According to Boltzmann equation in PET-MAD, on a structure that the potential relaxed and DFT didn't, trigonal BiPO4 (P3121) (temperature: 300) has a mean lattice thermal conductivity κL at 300 K (BTE, machine learning potential) of 1.09 W/mK, a κph at 300 K along the most thermally conductive direction, from the BTE using a machine learning potential (MLP) of 1.69 W/mK, a phonon thermal conductivity κph in the direction where it is lowest, from the Boltzmann equation with an ML potential at 300 K of 0.79 W/mK, a ratio of maximum to minimum directional lattice thermal conductivity at 300 K from the Boltzmann transport equation with a machine learning interatomic potential of 2.15, an isotopically pure mean κL at 300 K (MLIP, BTE) of 1.09 W/mK and a phonon ⟨Γ/ω⟩ at 300 K (MLIP, BTE) of 6.4 %.

At the Boltzmann equation in PET-MAD, on a structure that the potential relaxed and DFT didn't level, monoclinic Rb2SiSe3 (C2/m) (temperature: 300) shows a mean lattice thermal conductivity κL at 300 K (BTE, machine learning potential) of 0.41 W/mK, a κph at 300 K along the most thermally conductive direction, from the BTE using a machine learning potential (MLP) of 0.53 W/mK, a phonon thermal conductivity κph in the direction where it is lowest, from the Boltzmann equation with an ML potential at 300 K of 0.29 W/mK, a ratio of maximum to minimum directional lattice thermal conductivity at 300 K from the Boltzmann transport equation with a machine learning interatomic potential of 1.86, an isotopically pure mean κL at 300 K (MLIP, BTE) of 0.42 W/mK and a phonon ⟨Γ/ω⟩ at 300 K (MLIP, BTE) of 7.8 %.

According to Boltzmann equation in PET-MAD, on a structure that the potential relaxed and DFT didn't, orthorhombic Mg3ZrN3F (Pmmm) (temperature: 300) has a mean lattice thermal conductivity κL at 300 K (BTE, machine learning potential) of 7.48 W/mK, a κph at 300 K along the most thermally conductive direction, from the BTE using a machine learning potential (MLP) of 9.14 W/mK, a phonon thermal conductivity κph in the direction where it is lowest, from the Boltzmann equation with an ML potential at 300 K of 6.18 W/mK, a ratio of maximum to minimum directional lattice thermal conductivity at 300 K from the Boltzmann transport equation with a machine learning interatomic potential of 1.48, an isotopically pure mean κL at 300 K (MLIP, BTE) of 7.67 W/mK and a phonon ⟨Γ/ω⟩ at 300 K (MLIP, BTE) of 4.7 %.

According to Boltzmann equation in PET-OMat, on a structure that the potential relaxed and DFT didn't, orthorhombic Lu2UO6 (Immm) (temperature: 300) has a mean lattice thermal conductivity κL at 300 K (BTE, machine learning potential) of 6.37 W/mK, a κph at 300 K along the most thermally conductive direction, from the BTE using a machine learning potential (MLP) of 6.78 W/mK, a phonon thermal conductivity κph in the direction where it is lowest, from the Boltzmann equation with an ML potential at 300 K of 6.11 W/mK, a ratio of maximum to minimum directional lattice thermal conductivity at 300 K from the Boltzmann transport equation with a machine learning interatomic potential of 1.11, an isotopically pure mean κL at 300 K (MLIP, BTE) of 6.37 W/mK and a phonon ⟨Γ/ω⟩ at 300 K (MLIP, BTE) of 4.1 %.

At the Boltzmann equation in PET-MAD, on a structure that the potential relaxed and DFT didn't level, rhombohedral Rh2S3 (R-3) (temperature: 300) shows a mean lattice thermal conductivity κL at 300 K (BTE, machine learning potential) of 6.31 W/mK, a κph at 300 K along the most thermally conductive direction, from the BTE using a machine learning potential (MLP) of 8.09 W/mK, a phonon thermal conductivity κph in the direction where it is lowest, from the Boltzmann equation with an ML potential at 300 K of 2.74 W/mK, a ratio of maximum to minimum directional lattice thermal conductivity at 300 K from the Boltzmann transport equation with a machine learning interatomic potential of 2.95, an isotopically pure mean κL at 300 K (MLIP, BTE) of 6.32 W/mK and a phonon ⟨Γ/ω⟩ at 300 K (MLIP, BTE) of 1.4 %.

At the Boltzmann equation in PET-MAD, on a structure that the potential relaxed and DFT didn't level, monoclinic Sr2GeO4 (P21/c) (temperature: 300) shows a mean lattice thermal conductivity κL at 300 K (BTE, machine learning potential) of 1.97 W/mK, a κph at 300 K along the most thermally conductive direction, from the BTE using a machine learning potential (MLP) of 2.40 W/mK, a phonon thermal conductivity κph in the direction where it is lowest, from the Boltzmann equation with an ML potential at 300 K of 1.58 W/mK, a ratio of maximum to minimum directional lattice thermal conductivity at 300 K from the Boltzmann transport equation with a machine learning interatomic potential of 1.52, an isotopically pure mean κL at 300 K (MLIP, BTE) of 1.98 W/mK and a phonon ⟨Γ/ω⟩ at 300 K (MLIP, BTE) of 3.3 %.

According to Boltzmann equation in PET-MAD, on a structure that the potential relaxed and DFT didn't, hexagonal Cd2Pt3O8 (P63mc) (temperature: 300) has a mean lattice thermal conductivity κL at 300 K (BTE, machine learning potential) of 8.78 W/mK, an isotopically pure mean κL at 300 K (MLIP, BTE) of 8.90 W/mK, a phonon ⟨Γ/ω⟩ at 300 K (MLIP, BTE) of 1.1 %, a fraction of the scattering of heat-carrying phonons arising from four-phonon (4ph) processes at 300 K in a Boltzmann transport calculation with a machine learning interatomic potential (MLIP) of 6 % and a thermal-conductivity-weighted median phonon mean free path at 300 K from the BTE with a machine-learning interatomic potential of 73.0 nm.

According to Boltzmann equation in PET-MAD, on a structure that the potential relaxed and DFT didn't, tetragonal RaBrF (P4/nmm) (temperature: 300) has a mean lattice thermal conductivity κL at 300 K (BTE, machine learning potential) of 0.65 W/mK, a κph at 300 K along the most thermally conductive direction, from the BTE using a machine learning potential (MLP) of 0.80 W/mK, a phonon thermal conductivity κph in the direction where it is lowest, from the Boltzmann equation with an ML potential at 300 K of 0.36 W/mK, a ratio of maximum to minimum directional lattice thermal conductivity at 300 K from the Boltzmann transport equation with a machine learning interatomic potential of 2.23, an isotopically pure mean κL at 300 K (MLIP, BTE) of 0.65 W/mK and a phonon ⟨Γ/ω⟩ at 300 K (MLIP, BTE) of 7.7 %.

At the Boltzmann equation in PET-MAD, on a structure that the potential relaxed and DFT didn't level, orthorhombic RbCaBr3 (Pnma) (temperature: 300) shows a mean lattice thermal conductivity κL at 300 K (BTE, machine learning potential) of 0.60 W/mK, a κph at 300 K along the most thermally conductive direction, from the BTE using a machine learning potential (MLP) of 0.64 W/mK, a phonon thermal conductivity κph in the direction where it is lowest, from the Boltzmann equation with an ML potential at 300 K of 0.57 W/mK, a ratio of maximum to minimum directional lattice thermal conductivity at 300 K from the Boltzmann transport equation with a machine learning interatomic potential of 1.13, an isotopically pure mean κL at 300 K (MLIP, BTE) of 0.61 W/mK and a phonon ⟨Γ/ω⟩ at 300 K (MLIP, BTE) of 7.8 %.

According to Boltzmann equation in PET-MAD (on a structure that the potential relaxed and DFT didn't), tetragonal Li2CN2 (I4/mmm) (temperature: 300) has a mean lattice thermal conductivity κL at 300 K (BTE, machine learning potential) of 15.40 W/mK, a κph at 300 K along the most thermally conductive direction, from the BTE using a machine learning potential (MLP) of 17.50 W/mK, a phonon thermal conductivity κph in the direction where it is lowest, from the Boltzmann equation with an ML potential at 300 K of 11.1 W/mK, a ratio of maximum to minimum directional lattice thermal conductivity at 300 K from the Boltzmann transport equation with a machine learning interatomic potential of 1.58, an isotopically pure mean κL at 300 K (MLIP, BTE) of 15.70 W/mK and a phonon ⟨Γ/ω⟩ at 300 K (MLIP, BTE) of 1.7 %.

At the Boltzmann equation in PET-MAD, on a structure that the potential relaxed and DFT didn't level, K2PdF4 (C2/m) (temperature: 300) shows a mean lattice thermal conductivity κL at 300 K (BTE, machine learning potential) of 1.89 W/mK, a κph at 300 K along the most thermally conductive direction, from the BTE using a machine learning potential (MLP) of 2.20 W/mK, a phonon thermal conductivity κph in the direction where it is lowest, from the Boltzmann equation with an ML potential at 300 K of 1.30 W/mK, a ratio of maximum to minimum directional lattice thermal conductivity at 300 K from the Boltzmann transport equation with a machine learning interatomic potential of 1.69, an isotopically pure mean κL at 300 K (MLIP, BTE) of 1.90 W/mK and a phonon ⟨Γ/ω⟩ at 300 K (MLIP, BTE) of 5.0 %.

According to Boltzmann equation in PET-OMat, on a structure that the potential relaxed and DFT didn't, monoclinic Sm2AsPO8 (Pc) (temperature: 300) has a mean lattice thermal conductivity κL at 300 K (BTE, machine learning potential) of 1.72 W/mK, a κph at 300 K along the most thermally conductive direction, from the BTE using a machine learning potential (MLP) of 1.88 W/mK, a phonon thermal conductivity κph in the direction where it is lowest, from the Boltzmann equation with an ML potential at 300 K of 1.60 W/mK, a ratio of maximum to minimum directional lattice thermal conductivity at 300 K from the Boltzmann transport equation with a machine learning interatomic potential of 1.17, an isotopically pure mean κL at 300 K (MLIP, BTE) of 1.73 W/mK and a phonon ⟨Γ/ω⟩ at 300 K (MLIP, BTE) of 2.7 %.